Simulation summary

gaseous IrOBr, name: bromooxoiridium
functional: ωB97X-D3(BJ)
ZPE: 0.090 eV

hexagonal InN (P6$_{3}$mc), Sn substituting for In at an IDB*-type inversion domain boundary on (10-10), q = +1
functional: r²SCAN
remark: not checked against measurements
ΔE$_{seg}$ (site adjacent to the fault plane, nearest position, negative = segregation favored): 0.034 eV
E$_{seg}$ at the most stable site near the fault, negative for binding: -0.095 eV